With ωB97X-D3(BJ), we obtain for the transition state of the gas-phase ligand exchange HfH3F + SiH4 → HfH4 + SiH3F (singlet path) a Si-F distance (forming bond) of 1.81 Å and a Si-F Mayer bond order (forming bond) of 0.59.
Calculations on Mn on Ga's site next to P on N's site in wurtzite GaN [P63mc] (charge +1, spin 3/2, about Cs symmetry, nucleus: Ga with 4 N at 1.93 to 1.98 Å, 3.28 Å from the atom with the most spin, mean of 2 alike) with PBEsol on HSE06 geometries (remark: the isotropic part lacks core polarization) yield an isotropic ⁶⁹Ga hyperfine coupling a of 35.7 MHz and an axial ⁶⁹Ga hyperfine coupling b (A∥ = a + 2b) of 2.04 MHz.